Calculated properties

When Sr2Ru4Si2AsP in Amm2 (-3% uniaxial strain along [010], other dimensions held) is calculated with r2SCAN, the density of states within about 0.2 eV of the Fermi level is 0.447 states/eV per atom, the energy relative to the unstrained cell is 14.90 meV/atom and the uniaxial stress, positive in tension is -8.791 GPa. When La2NiZn in #38 ((001) in-plane biaxial strain of +1.5%) is calculated with PBEsol, the density of states within about 0.2 eV of the Fermi level is 1.037 states/eV per atom, the mean Fermi velocity is 2.332 10⁵ m/s, the energy relative to the unstrained cell is 1.725 meV/atom and the mean in-plane stress, positive in tension is 0.862 GPa. When CeFeGe3 in #107 is calculated with WC (remark: doubtful: the average over energy may be far from the value at the Fermi level itself, and can even change the other way), the density of states within about 0.2 eV of the Fermi level is 1.112 states/eV per atom. When Y3AuAl3Ge2 in P-62m is calculated with OFR2, the density of states within about 0.2 eV of the Fermi level is 0.470 states/eV per atom.